First-principles data

Within harmonic transition-state theory on optB88-vdW//rev-vdW-DF2, the H-transfer step from adsorbed CH3C(CH)C(CH3)CHO to the Ru(10-15) surface, CH3C(CH)C(CH3)CHO* → CH3C(C)C(CH3)CHO* + H* (remark: the same calculation in rev-vdW-DF2 missed its lab check on barriers) is found to have a log10 of the forward rate coefficient in s⁻¹ at 200 °C of 12.6, a log10 of the forward rate coefficient in s⁻¹ at 300 °C of 12.8, a log10 of the forward rate coefficient in s⁻¹ at 400 °C of 12.9 and a base-10 logarithm of the per-site reverse rate constant in s⁻¹ at 300 °C and unit coverages of 5.8.
N2(a) → 2 N(a) over Mo(110) predosed with Si to 16.9 atoms/nm² (1.12 nm² cell) was studied in harmonic transition-state theory on rev-vdW-DF2 (remark: this method missed its lab check on clean surfaces' barriers; the barrier may be too high, as the path starts above the reactants' lowest state; a lower path, on which other bonds change too, may exist), where its log10 of the forward rate coefficient in s⁻¹ at 200 °C equals -5.8, its log10 of the forward rate coefficient in s⁻¹ at 300 °C equals -3.2, its log10 of the forward rate coefficient in s⁻¹ at 400 °C equals -1.4, its base-10 logarithm of the per-site reverse rate constant in s⁻¹ at 300 °C and unit coverages equals -12.6 and its log10 of the fraction of gas-phase collisions with the surface that lead to reaction at 300 °C equals -15.4.